Computed values

According to PBE+D3(BJ), Zn3Bi2S2Cl8 [C2/m] has a mean distance from the Zn site to its 2 nearest neighbours of 2.274 Å.
According to GGA-PBE, ordered KTa0.5Nb0.5O3 [P4mm] ((001) biaxial strain, ε = +1%) (remark: doubtful) has an electron effective mass of 0.42 electron masses.
At the PET-MAD-S 1.6 (machine-learned potential) level, InScAl2O6 [P21/c] (+1% (001) biaxial strain, out-of-plane dimension fixed) (remark: without LO-TO splitting) shows a highest zone-center phonon of 798 cm⁻¹.
According to GGA-PBE, ScCoSi [Pnma] has a density of states within about 0.4 eV of the Fermi level of 0.593 states/eV per atom.
According to GGA-PBEsol, InCu3O2 [R-3m] (pressure: 10 GPa) has a lattice constant a of 5.415 Å, a lattice constant c of 9.624 Å, a density of 6.878 g/cm³, a mean distance to the nearest neighbour of 1.897 Å, a shortest distance from O to its first shell of neighbours of 1.821 Å and a longest distance from O to its first shell of neighbours of 1.821 Å.
According to GLLB-SC, ordered Ga0.5Al0.5BN2 [Cm] ((001) biaxial strain, ε = -2.4%) has a calculated band gap of 5.61 eV.
According to rSCAN, TiWAl10 [P312] (remark: doubtful) has a density of states within about 0.4 eV of the Fermi level of 0.360 states/eV per atom and a spin polarisation near the Fermi level of -26.39 %.
At the r²SCAN level, ordered Mg0.25Hg0.75Te [Cm] (remark: doubtful: it includes the strain energy of another functional's geometry) shows a formation energy of -0.39 eV per atom.
According to optB86b-vdW, CoCu [P-6m2] has a magnetic moment of 0.79 μB per atom.
According to GGA-PBEsol, GdZnPO [R-3m] (+1% strain applied along the [1-100] axis) has a calculated band gap of 0.46 eV.
According to r²SCAN, Co2Bi3O7 [Cmc21] has a magnetic moment of 0.42 μB per atom.
According to optB86b-vdW, ordered Zr0.5Ti0.5Si2 [F222] ((010) biaxial strain, ε = +0.8%) has a calculated band gap of 0.00 eV.
According to GGA-PBEsol, NiSbS [P213] (+2.4% biaxial strain in the (001) plane, other dimensions held) has a density of states within about 0.4 eV of the Fermi level of 0.463 states/eV per atom, an energy relative to the unstrained cell of 14.68 meV/atom and a mean in-plane stress, positive in tension of 5.830 GPa.
According to r²SCAN, Nb2CoCuSn2 [P3m1] has a density of states within about 0.2 eV of the Fermi level of 0.703 states/eV per atom.
According to optB88-vdW, TaTe4 [P4/mcc] has a bulk modulus of 36 GPa.
According to GGA-PBEsol, RuPd2Ni3Si3 [Amm2] ((001) biaxial strain, ε = +3%) has a volume of 12.5 Å³ per atom.
At the GGA-PBE level, ordered In0.25Ga0.125Al0.625N [P3m1] shows a volume of 12.1 Å³ per atom.
According to GGA-PBE, Mg2Sn2As3 [R3m] (-1% biaxial strain in the (10-10) plane) has a strain normal to the (10-10) plane of 0.729 %.
At the GGA-PBEsol level, Ti3Ta2Nb3C4 [P3m1] (+3.6% (0001) biaxial strain, out-of-plane dimension fixed) shows a calculated band gap of 0.00 eV.
At the GFN1-xTB (tight binding) level, Ge3C2 [Cm] ((001) biaxial strain, ε = +1.5%) (remark: doubtful: it relaxed to a cell whose proportions differ from the given one's by over 8%) shows a volume of 14.9 Å³ per atom.
At the r²SCAN level, VN [Fm-3m] shows a density of states within about 0.2 eV of the Fermi level of 0.848 states/eV per atom and a mean Fermi velocity of 4.320 10⁵ m/s.
According to HSEsol, K3Cu3As2 [R-3m] ((0001) biaxial strain, ε = +3%) has a calculated band gap of 2.02 eV.
At the r²SCAN level, Ti2RuFeO6 [R3] (-2.25% strain applied along the [11-20] axis) shows a calculated band gap of 0.86 eV.
According to HSE, C40 MoSi2 has a calculated smallest direct gap of 1.142 eV.
According to EAM (force field), L12 FePt3 [Pm-3m] (remark: not the ground state) has a lowest optical phonon at the zone centre (negative if imaginary) of 105.3 cm⁻¹.
At the HSE level, Sr2TlAsI2 [P-6m2] ((0001) biaxial strain, ε = +0.75%) shows a calculated band gap of 0.77 eV.
According to MEAM (force field), LiMg7 [P-6m2] has a volume of 22.8 Å³ per atom.
At the PET-OMAD-S+D3(BJ) (machine-learned potential) level, defect chalcopyrite ZnGa2S4 shows a volume of 19.6 Å³ per atom.
At the rSCAN level, ScInSi2O7 [C2] (+1% strain applied along the [010] axis) shows a calculated band gap of 3.99 eV.
According to PET-OMat-S (machine-learned potential), Cr2FeRuN [P4/mmm] (+2% biaxial strain in the (110) plane) has an energy relative to the unstrained cell of 10.76 meV/atom and a mean in-plane stress, positive in tension of 7.529 GPa.
At the GGA-PBE level, Ga5AlP6 [P3m1] (+0.5% biaxial strain in the (0001) plane) shows a calculated band gap of 1.29 eV.
At the revTPSS level, VPtSe4 [P2/m] shows a magnetic moment of 0.21 μB per atom.